Computed values

DFT (r2SCAN) run on Sc8BiSbSe6 (Cmmm, No. 65) finished: formation energy = -1.57 eV/atom
EAM (force field) run on TaWCo4 (P6_3mc, No. 186) finished: shear modulus (Hill average) = 68.93 GPa, Young's modulus (Hill average) = 186.1 GPa, elastic constant C11 = 313.2 GPa, elastic constant C12 = 158.5 GPa, elastic constant C13 = 150.6 GPa, elastic constant C33 = 318.6 GPa
hybrid DFT (HSE06) run on Sr2AgCuAs2 (P-6m2), neutral As vacancy (next to 3 Cu), 24-atom cell (remark: doubtful) finished: net spin moment of the cell = 0.500 μB, largest spin moment on one atom = 0.025 μB
DFT (PBEsol) run on LaYRhCu, (110) film, thickness ≈ 10 Å, Sc substituted for the outermost La finished: work function = 3.21 eV
DFT (PBEsol) run on TiCoNi2Al2(010) surface (Cmmm, No. 65), t_film = 12.4 Å finished: work function = 4.88 eV
DFT (PBEsol) run on Nb2Zn3Ga (R-3m), neutral Ga-on-Nb antisite, 24-atom cell finished: density of states within about 0.4 eV of the Fermi level = 0.473 states/eV per atom
mBEEF run on cubic trivanadium silicide, Cr_V, doped with 16.7% chromium finished: density of states within about 0.4 eV of the Fermi level = 1.086 states/eV per atom
PET-OMat-S (machine-learned potential) run on HfZr2Ni3Ga3 (Amm2, No. 38) finished: transverse speed of sound in a polycrystal = 2.616 km/s, elastic Debye temperature = 348.0 K
optB88-vdW run on ZrTiTe4 (P2/m, No. 10), Bi_Te (next to 1 Ti and 2 Zr), sublattice concentration 1/16 (remark: doubtful: it includes the strain energy of another functional's geometry) finished: substitution energy = 1.37 eV
rVV10 run on FeNb2S6 (C2/m, No. 12), sheet, thickness 1 layer finished: density of states within about 0.2 eV of the Fermi level = 0.311 states/eV per atom, spin polarisation near the Fermi level = -42.53 %, largest spin moment on one atom = 2.180 μB
DFT (r2SCAN) run on In4P3As (Pmm2) finished: lattice constant a = 4.213 Å, lattice constant b = 8.429 Å, lattice constant c = 5.950 Å
DFT (r2SCAN) run on TiAu2 (I4/mmm), Rh substituting for Ti, 1 in 9 (remark: doubtful: it includes the strain energy of another functional's geometry) finished: substitution energy = 2.13 eV